| compound | symmetry | method | result |
|---|---|---|---|
| BaBe2CoF8 | C2/m | r2SCAN+U shifted to the HSE06 gap | refractive index for 589 nm light polarised parallel to the b-axis 1.43; refractive index n along [100] at λ = 589 nm 1.43; refractive index along c* at a wavelength of 589 nm 1.44 |
| La5CuGa4 | P4/mmm | DFT (r2SCAN) | abs. cross section per particle volume (small sphere in water, 400–700 nm) 17 μm²/μm³; abs. cross section per particle volume (small sphere in water, 700–1350 nm) 4.0 μm²/μm³ |